First-principles data

- cubic Ca₆HfSe₂S₆ [Fm3̄m, cubic]: r²SCAN ΔE_mix vs. Fm3̄m Ca₆HfS₈ and Fm3̄m Ca₆HfSe₈ 12.96 meV atom⁻¹, ν_H 0.223, isotropic aggregate V_P 5.433 km/s, transverse sound velocity v_t of the polycrystalline aggregate 3.245 km/s, Debye temperature derived from elastic moduli 365.3 K